Calculated properties

| compound | symmetry | system | theory | result |
|---|---|---|---|---|
| AgCuIn2Se2Te2 | C2 | point defect In(Te)^0, 32-atom supercell | hybrid DFT (HSE06) | calculated gap between filled and empty levels 0.000 eV |
| Mg2SnSiP4 | I-4 | point defect Bi(Sn), site fraction 1/8 | LC-ωPBE | calculated gap between filled and empty levels 4.513 eV; net spin moment of the cell 1 μB; largest spin moment on one atom 0.132 μB |